vanadium in Im-3m, in tension along [100], other stresses relaxed
functional: DFT-r2SCAN
remark: this method missed its lab check; in r2SCAN an instability sets in before the peak
tensile σ_ideal (first true-stress peak): 17.9 GPa
ideal strength to Young's modulus ratio: 0.106